Computed values

crystal  space group  method  calculated minimum direct band gap [eV]
Ba2ZnWO6  Fm-3m  WC  3.036